Calculated properties

According to r²SCAN, the extrinsic SF on (111) in cubic CdTe in F-43m, no. 216 has an expansion normal to the fault of 0.021 Å and a step in an electron's potential energy across the fault (going towards the cation face) of 0.015 eV.

According to r²SCAN+rVV10, polar orthorhombic (Pca21) ZrO2 with Y on 6.25% of the cation sites and Ta on 6.25% of the cation sites ((001) film, in-plane biaxial strain +2%, a single quasi-random Zr28Y2Ta2O64 configuration) has an effective coordination number of Y of 6.7, a mean bond length of Y of 2.282 Å, an effective coordination number of Zr of 6.5, a mean bond length of Zr of 2.155 Å, an effective coordination number of Ta of 6.1 and a mean bond length of Ta of 2.039 Å.

According to LDA, layered hexagonal (held flat) Al0.67Sc0.33N with Ga on 16.7% of the cation sites (clamped to the wurtzite phase's (0001) plane at +3% biaxial strain, one quasi-random Al24Sc16Ga8N48 cell) (remark: not checked against measurements) has a lattice constant a of 3.347 Å and a lattice constant c of 4.367 Å.

At the ωB97X-D3(BJ) level, gaseous TeF2 (name: tellurium difluoride) shows a Hirshfeld charge on the Te atom of 0.42 e and a Hirshfeld charge on each F atom of -0.21 e.

According to r²SCAN, a Zn atom (bonded to 4 O; 3.71 Å from the defect) at interstitial H (charge -1; as a hydroxyl; nearest metals Ga at 2.4 Å, Ga at 2.5 Å, Zn at 2.6 Å, Zn at 2.7 Å and In at 2.8 Å) in non-crystalline In–Ga–Zn oxide with [In]:[Ga]:[Zn] = 1:3:2 (remark: not checked against measurements; a learned potential made the glass; metals trap two of the electrons, and in HSE06 such forms are almost never as stable as charge +1; without the cell's charged background, about 0.2 eV higher per unit of positive charge; with the core hole its sign may differ) has an initial-state Zn 1s binding-energy shift (relative to its element's mean in the defect-free film) of 0.08 eV and an initial-state Zn 1s binding-energy shift (relative to the same atom without the defect) of 0.18 eV.

At the B2GP-PLYP-D3(BJ)//ωB97X-D3(BJ) level, the CHCN⁻ + H dissociation channel of electron attachment to an isolated CH2CN molecule (parent molecule: cyanomethyl radical) (remark: not checked against measurements) shows a thermochemical threshold energy at 0 K of 2.43 eV.

At the r²SCAN level, an O atom (bonded to 3 In, 1 Ga and 1 Zn; to 2 In, 1 Ga and 1 Zn without the defect; 2.77 Å from the defect) at an O vacancy holding one H (charge -1; as H on metal; the missing O was bonded to 3 In; nearest metals In at 1.5 Å, In at 2.2 Å, Ga at 2.5 Å, In at 2.7 Å and In at 3.5 Å) in amorphous In-Ga-Zn oxide (In:Ga:Zn = 3:1:2) (remark: such values missed their lab check; a learned potential made the glass; it may ionize in a larger cell; metals trap two of the electrons, and in HSE06 such forms are almost never as stable as charge +1; includes a lasting rearrangement of the glass) shows a quadrupole coupling C_Q of ¹⁷O of -3.15 MHz and a field-gradient asymmetry η of 0.60.

According to r²SCAN+rVV10 on r²SCAN geometries, one impact of a neutral 50 eV Ar atom on Si(100)-(2×1), with one Cl on each dimer atom (incident at 75° from the normal, on a line that passes 0.97 Å from Cl 1.9 Å above the top and 0.70 Å from Cl 1.9 Å above the top, slab at 0 K, at the moment of the greatest force on the projectile) (remark: not checked against measurements; one trajectory, not a mean) has a potential energy (relative to the slab at rest and the projectile far away) of 6.23 eV.

According to r²SCAN, an O atom (bonded to 2 In and 1 Ga; 2.03 Å from the defect) at interstitial H (charge +1; as a hydroxyl; nearest metals Ga at 2.3 Å, Ga at 2.4 Å, In at 2.6 Å, Ga at 3.0 Å and Ga at 3.0 Å) in amorphous InGaZnO4 (cooled at 3 K/ps) (remark: such values missed their lab check; a learned potential made the glass) has a quadrupole coupling C_Q of ¹⁷O of 4.36 MHz and a field-gradient asymmetry η of 0.52.

At the GGA-PBEsol level, interstitial N (N_i) diffusion in Ir (path: the lowest for long-range travel) (remark: it may have changed its form; this method missed its lab check) shows a migration barrier at -1% strain under uniaxial stress along [100] in the most favourable orientation of 2.069 eV.

At the scalar-relativistic CCSD(T) level, an isolated pair of neutral B and Cs atoms (lowest electronic state found, spin-unrestricted) (remark: the basis may hold a barely bound electron too tightly; unlike r2SCAN's) shows a net number of unpaired spins (0.15 Å apart) of 2.

At the LDA on r²SCAN+rVV10 geometries level, a free-standing (112) slab of tetragonal (P42/nmc) ZrO2 with 8 cation layers (indexed with a = 3.6 Å, b = 3.6 Å, c = 5.2 Å, coverage of 1 NH3 per 37 Å² on each surface) (remark: not checked against measurements; it may have no barrier to the lower form; sensitive to the arrangement of H; only metastable) shows a magnitude of the difference between its faces' vacuum levels of 0.15 eV.

According to r²SCAN, one impact of a neutral 25 eV Ar atom on chlorinated monoclinic HfO2(-111), with 2.3 terminal Cl and 6.9 bridging Cl per nm² (incident along the normal, aimed at a point 0.1 Å from the highest Hf atom, on a line that passes 0.10 Å from Hf at the top and 1.27 Å from O 1.5 Å below the top, slab at 0 K, at the moment of the greatest force on the projectile) (remark: not checked against measurements; one trajectory, not a mean) has a potential energy (relative to the slab at rest and the projectile far away) of 18.41 eV.

At the r²SCAN+rVV10 level, a rutile TiO2 supercell (8 formula units) containing 1 oxygen vacancy and 2 Al substituting for Ti (most stable of the arrangements considered, (101) epilayer, 50% of the pseudomorphic strain on IrO2, symmetry P1, ideal rutile lattice directions) (remark: this method missed its lab check; r2SCAN+rVV10 missed a lab check of how strain shifts anatase's soft mode; undoped rutile TiO2 comes out much too soft) shows a soft-mode frequency along a of 275 cm-1, a soft-mode frequency along b of 275 cm-1, a soft-mode frequency along c of 131 cm-1, a soft-mode share of the ionic permittivity along a of 0.15, a soft-mode share of the ionic permittivity along b of 0.15 and a soft-mode share of the ionic permittivity along c of 0.24.

At the r²SCAN+rVV10 level, wz-GaN with a cation-site La concentration of 8.33% ((0001) film, in-plane biaxial strain -1%, a single quasi-random Ga44La4N48 configuration) shows a mean Bader charge of Ga of 1.65 e, a mean Bader charge of La of 1.85 e and a mean Bader charge of N of -1.67 e.

At the ωB97M(2) with measured sublimation enthalpies and rev-vdW-DF2's formation energy of the solid level, the reaction 7 AlH3(N(CH3)3)(g) + TiI4(g) → Al3Ti(s) + 4 AlH2I(g) + 7 N(CH3)3(g) + 13/2 H2(g) (remark: the same calculation in ωB97M-V missed its lab check) shows a reaction enthalpy at 298 K of 3.01 eV.

At the scalar-relativistic r²SCAN level, an isolated Ar⁰–Ni⁰ atom pair (lowest-energy spin-unrestricted solution found) shows an expectation value of S² (0.2 Å apart) of 2.01, an expectation value of S² (0.25 Å apart) of 2.00, an expectation value of S² (0.3 Å apart) of 2.01, an expectation value of S² (0.35 Å apart) of 2.01, an expectation value of S² (0.4 Å apart) of 2.01 and an expectation value of S² (0.45 Å apart) of 2.01.

At the rev-vdW-DF2 in Quantum ESPRESSO on VASP's geometries level, a parallel bilayer of BN in Ab Bc stacking (sites lettered from the bottom, anions in capitals) (remark: not checked against measurements) shows an electrostatic potential step (vacuum above minus below) of 133.4 mV.

At the transition-state theory on rev-vdW-DF2//r²SCAN+rVV10 level, the reaction N-H* + HfCp(NMe2)3 → N-Hf(C5H5)(NMe2)2* + HNMe2 (HfCp(NMe2)3 = (cyclopentadienyl)tris(dimethylamido)hafnium) at a full inhibitor layer of pivalic acid (bound by tBuCOOH + NH2* → C5H9O2* + NH3; 3.4 per nm²), less one molecule per cell, on amorphous Si3N4 with surface densities of 4.3 NH2 and 4.3 NH per nm² (1.16 nm² supercell, gas pressure 10 Pa) (remark: not checked against measurements; from a constrained structure, not a true saddle; its edge-sharing tetrahedra may be unusually reactive; one patch of a glass that a learned potential made; the final products' energy is unknown; the slab has a lower form; with estimated vibrations) shows a log10 of the net rate per site in s⁻¹, ignoring competing reactions (150 °C) of -44.4, a log10 of the net rate per site in s⁻¹, ignoring competing reactions (250 °C) of -36.8 and a log10 of the net rate per site in s⁻¹, ignoring competing reactions (350 °C) of -31.5.

At the r²SCAN ΔSCF on r²SCAN+rVV10 geometries level, a C atom (in C2H3O2; bonded to 2 O and C) of reacted acetic acid (split into C2H3O2 (on Ga) and H (on O)) on β-Ga2O3 (010) surface without adsorbates (adsorbed at an areal density of 0.73/nm²) (remark: not checked against measurements; the surface is metastable, as it has a lower form; other products may be lower) shows an initial-state part of the C 1s shift (relative to C bonded to 2 O and C in gaseous AcOH) of 1.81 eV.

At the GGA-PBEsol level, monolayer GeS in the SnS structure (-1% equibiaxial strain, relaxation seeded with a polar structure) (remark: not checked against measurements) shows a lattice constant along the armchair axis of 3.991 Å, a lattice constant along the zigzag axis of 3.699 Å, a thickness between its outer atomic planes of 2.42 Å, a polar displacement of the metals along the armchair axis of 0.318 Å, an in-plane 2D polarization of 359 pC/m and an effective charge of a metal atom over its polar displacement of 5.2 e.

According to harmonic transition-state theory on r²SCAN+rVV10//rev-vdW-DF2, the surface reaction CH3N(C)CHCN(CH2)CH3_ads → CH3N(C)CHCN(CH)CH3_ads + H_ads on single-crystal Co(0001) (remark: the same calculation in rev-vdW-DF2 missed its lab check on barriers) has a log10 of the backward rate constant in s⁻¹ (300 °C, per site at unit coverages) of 7.5.

At the HSE level, a Ge atom occupying an As lattice site (GeAs) in AlAs (remark: a charge may not be stable; not checked against measurements) shows a transition level above valence band (+1/0) of 0.08 eV and a transition level below conduction band (+1/0) of 2.00 eV.

At the r²SCAN + harmonic transition-state theory level, N migration by the interstitial mechanism in IrSi in Pnma (in the fastest direction, along [010], under 1 bar each of NH3 and H2, as if the solution stayed dilute and no compound formed) (remark: not checked against measurements; reaching this path from the most stable site may cost more) shows a log10 of the permeability in atoms/(m s) (100 °C) of -26.1, a log10 of the permeability in atoms/(m s) (400 °C) of -4.1 and a log10 of the permeability in atoms/(m s) (800 °C) of 6.3.